compound & symmetry & functional & remark & energy of mixing from SiSTe and SnSTe in the P21/c structure [meV/atom] \\
\hline
Sn$_{3}$SiS$_{4}$Te$_{4}$ & #1 & HSE06+D3(BJ) & doubtful: it includes the strain energy of another functional's geometry & -2.706 \\
SnSi$_{3}$S$_{4}$Te$_{4}$ & #1 & DFT (LDA) & doubtful: it includes the strain energy of another functional's geometry & 1.060 \\